Computed values

When a neutral nitrogen vacancy (V_N) (next to 4 Hf, 1 Ti and 1 Zr) in Hf3Zr3Ti2N8 (space group Cm, #8) (48-atom host supercell) is calculated with r2SCAN meta-GGA, the N(E) within ~0.4 eV of E_F is 0.374 states/eV per atom.

When a neutral B vacancy in GaAlBN3 (space group Cc) (36-atom cell, from the pure elements) is calculated with optPBE-vdW (remark: doubtful: it includes the strain energy of another functional's geometry), the formation energy is 7.68 eV.

When the (001) surface of Tl2HgBr4 (space group C2/m) (22.2 Å film) is calculated with r2SCAN meta-GGA, the calculated E_g (direct) is 2.356 eV.

When a neutral cadmium vacancy (V_Cd) (site 4 of 4) in Cd6Se5Te (space group Pmm2, #25) (24-atom supercell, referenced to the pure elements) is calculated with r2SCAN meta-GGA, the formation energy is 3.78 eV.

We ran r2SCAN meta-GGA on La8IrPt5 (space group I-4, #82) and found that its N(E) within ~0.4 eV of E_F is 0.858 states/eV per atom.

We ran r2SCAN meta-GGA on TaNb2Si5Ge (space group P1) and found that its cell volume per atom is 14.8 Å3/atom.

We ran SOGGA on a free-standing 2D crystal of AsP and found that its calculated maximum gap around the Fermi energy is 1.692 eV and its calculated electronic gap between occupied and empty levels is 1.692 eV.

When Ni10Au2InCo3 (space group Pmmm) is calculated with PET-OMat-S (machine-learned potential), the VRH shear modulus G is 69.41 GPa, the Hill-averaged Young's modulus is 183.8 GPa, the highest Γ-point phonon frequency of the simulation cell is 279.9 1/cm, the enthalpy of mixing ΔH_mix from the I4/mmm end members Ni5AuIn2 and Ni5AuCo2 is 25.05 meV per atom, the Poisson's ratio (Hill) is 0.324 and the longitudinal sound velocity v_l (polycrystalline) is 4.997 km s⁻¹.

We ran HSE12s on a neutral Nb-on-Al antisite in Nb2RhAl3 (space group P63/mmc) (36-atom cell) and found that its N(E) within ~0.4 eV of E_F is 0.471 states/eV per atom.

We ran DFT (PBEsol) on iridium at the cobalt position (Ir_Co) (site 2 of 2) in Co4NiSi10 (space group I4/mmm, #139) (6.25% Ir doping) and found that its N(E) within ~0.4 eV of E_F is 0.294 states/eV per atom.

When the YBiV2O8(100) surface (space group I-4m2, #119) (d_slab = 7.2 Å) is calculated with PET-OMat-S (machine-learned potential), the surface energy is 0.39 J m⁻².

We ran r2SCAN meta-GGA on the NaGeBiTe3(11-20) surface (space group P3m1, #156) (d_slab = 4.3 Å) and found that its calculated bandgap energy is 1.49 eV.

We ran DFT (PBEsol) on nitrogen at the oxygen position (N_O) (site 1 of 2) in CdBi2PbO6 (space group R3, #146) (1 of 24 replaced) and found that its energy of substitution is 4.22 eV.

We ran r²SCAN+rVV10 on a neutral magnesium vacancy (V_Mg) (5-fold site) in Mg3BN3 (space group P4/mmm, #123) (56-atom host supercell) and found that its net spin magnetization integrated over the cell is 2 μB and its maximum spin magnetic moment on a single atom is 0.393 μB.

When the Cd2HgS3(11-20) surface (space group P3m1, #156) (d_slab = 8.3 Å) is calculated with WC (remark: doubtful: it includes the strain energy of another functional's geometry), the surface energy is 0.33 J m⁻².

We ran MACE-MPA-0 (machine-learned potential) on a neutral Mg vacancy in Mg2Cd2HgTe5 (space group C2) (30-atom cell, from the pure elements) and found that its formation energy is 2.28 eV.